First-principles data

With PBEsol ΔSCF on r2SCAN+rVV10 geometries, we obtain for an N atom (in a molecule with no bond to the surface; bonded to 2 C and Zr; one of 3 alike) of intact adsorbed ZrCp(NMe2)3 on OH-terminated amorphous SiO2 (4.1 OH nm⁻²) (0.69 nm⁻² coverage) (remark: its lab check passed, but had no case like this; one small patch, and a learned potential made the glass; the surface is metastable, as it has a lower form; at best metastable, as a reacted form is lower) a core-level N 1s binding energy (from the vacuum level of the adsorbate-free surface, calibrated to one measured line) of 403.60 eV.